Calculated properties

crystal; case; functional; remark; result
Se-substituted N dangling bond (three Al back-bonds) near the Al2O3/Al0.25Ga0.75N(0001) interface; in the Al0.25Ga0.75N, 1.3 Å away from interface 2 with Al2O3, nitrogen face (000-1); TASK; "one site in one model; a metastable level in HSE06; the carrier is trapped on other atoms nearby; the same calculation in HSE06 missed its lab check"; +1/0 trap level above the Al0.25Ga0.75N valence band edge 0.04 eV
P substituting for the Si of a Si dangling bond with three N back-bonds near the interface of Si3N4 on the polar faces of Al0.25Ga0.75N; depth 1.0 Å in a-Si3N4 from interface 2 with the N face (000-1) of Al0.25Ga0.75N; HISS; "one site in one model; a metastable level in HSE06; the defect moves or rebonds away from this site; the same calculation in HSE06 missed its lab check"; +2/+1 trap level above the Al0.25Ga0.75N valence band edge 2.43 eV
O interstitial at SiO2/polar Al0.25Ga0.75N interfaces; 2.4 Å into the Al0.25Ga0.75N from interface 2, the N face, (000-1), of Al0.25Ga0.75N against SiO2, bonded to 2 Al + 2 Ga at charge +2, bonded to 2 Al + 1 Ga at charge -2; r²SCAN; "one site in one model; includes a wider rearrangement of the stack; the defect moves or rebonds away from this site; the same calculation in HSE06 missed its lab check"; +2/0 trap level above the Al0.25Ga0.75N valence band edge 1.02 eV